{"compound": "RhNiCu2", "space_group": "C2/m", "system": "(010) surface, 5.1 Å film", "method": "DFT-HSE06", "remark": "doubtful", "work function Φ [eV]": 4.3}